## ZrSc₂K₂Te₆ in C2/m, no. 12
r2SCAN+rVV10 results
E above hull: 10 meV atom⁻¹
cohesive energy (E_coh): 4.20 eV per atom
ρ: 4.55 g cm⁻³
energy of formation including the spin-orbit interaction: -1.350 eV per atom